Cs-Y-Zn compound CsYZn8 [C2/m, monoclinic] by PET-OMat-S (machine-learned potential) => bulk modulus B 19 GPa
Ge3Si5 [Pm], -1.6% uniaxial strain along [100] by Tersoff (force field) => E(ε) − E(0) 2.468 meV atom⁻¹, tension-positive uniaxial stress -2.307 GPa
aluminum selenide Al2Se3 [R3, rhombohedral], (0001) biaxial strain, ε = +0.75% by PBEsol => directionally averaged hole effective mass (harmonic mean) 1.177 mₑ, E(ε) − E(0) 0.682 meV atom⁻¹, avg. in-plane stress (+ = tension) 0.666 GPa
CuSbS2 [R3m, rhombohedral], under an applied pressure of 4 GPa by TPSS => N(E) within ~0.2 eV of EF 0.570 states/eV per atom, average Fermi velocity 4.892 10⁵ m/s
La-Pd-Ni-Al compound La2PdNiAl6 [P4mm, tetragonal] by PBE => theoretical lowest unoccupied minus highest occupied band energy on the Brillouin-zone sampling grid (can exceed the band gap, 0 if smaller than 0.1 eV) 0.00 eV
Au4N3Br3 [C2] by optB88-vdW (remark: doubtful: it includes the strain energy of another functional's geometry) => formation energy per atom 0.74 eV per atom
In3PSb2 [I-4m2, tetragonal], (001) biaxial strain, ε = +1.5% by PBE => lowest q = 0 optical phonon frequency ν_opt (minus sign if imaginary) 36.52 cm^-1
ordered Ta1.5Nb0.5TiC3 [C2, monoclinic] by PBEsol => N(E) within ~0.4 eV of EF 0.316 states/eV per atom